DFT results

interface between gold(001) and Ru-ended caesium chloride-type ruthenium monosilicide (111)
functional: r2SCAN+rVV10
work of separation: 2.76 J/m²
work of adhesion (at most twice the metal's surface energy): 2.76 J/m²
contact angle: 11 degrees
spacing: 2.06 Å

interface between lead(001) and titanium dioxide (101) (anatase type)
functional: r2SCAN+rVV10 with HSE06 band edges
electron barrier: 0.21 eV